First-principles data

1. PtS in P42/m, O on S's site, in the growth that favours it most: r2SCAN with HSE06 band edges E_f(q = 0, EF = E_VBM) 0.90 eV
2. O10Si3SrY2 in P-1, #2, F dopant on an O site, site 2i at 0.03 0.71 0.04, in the growth that favours it most: r2SCAN with HSE06 band edges E_f(q = +1, EF = E_VBM) -3.31 eV, E_f(q = 0, EF = E_VBM) 2.47 eV, E_f(q = -1, EF = E_VBM) 7.64 eV
3. F4Zr in P21/c, #14, Zr interstitial, in the growth that favours it most: r2SCAN with HSE06 band edges (remark: further charges may be stable) E_f(q = +4, EF = E_VBM) -21.93 eV, E_f(q = +3, EF = E_VBM) -16.15 eV, E_f(q = +2, EF = E_VBM) -10.57 eV
4. TeZn, H dopant on a Te site, in the growth that favours it most: r2SCAN+rVV10 with HSE06 band edges E_f(q = +1, EF = E_VBM) 1.74 eV, E_f(q = 0, EF = E_VBM) 3.45 eV, E_f(q = -1, EF = E_VBM) 4.31 eV, E_f(q = -2, EF = E_VBM) 6.03 eV, E_f(q = -3, EF = E_VBM) 8.34 eV
5. KNaTe in Pnma, K vacancy, in the growth that favours it most: r2SCAN+rVV10 with HSE06 band edges (remark: further charges may be stable) E_f(q = 0, EF = E_VBM) 0.95 eV, E_f(q = -1, EF = E_VBM) 1.63 eV
6. calcite-type BInO3, F dopant on an O site, in the growth that favours it most: r2SCAN with HSE06 band edges (remark: further charges may be stable) E_f(q = +1, EF = E_VBM) -2.47 eV, E_f(q = -1, EF = E_VBM) 7.34 eV
7. As4Ba3Si2 in C2/c, #15, Ge dopant on an As site, site 8f at 0.25 0.2 0.29, in the growth that favours it most: r2SCAN+rVV10 with HSE06 band edges E_f(q = +1, EF = E_VBM) 1.01 eV, E_f(q = 0, EF = E_VBM) 1.18 eV, E_f(q = -1, EF = E_VBM) 2.04 eV
8. AgInMg2Te4 in I-42m, #121, F dopant on a Te site, in the growth that favours it most: r2SCAN+rVV10 with HSE06 band edges E_f(q = +1, EF = E_VBM) 1.00 eV, E_f(q = 0, EF = E_VBM) 2.10 eV, E_f(q = -1, EF = E_VBM) 3.26 eV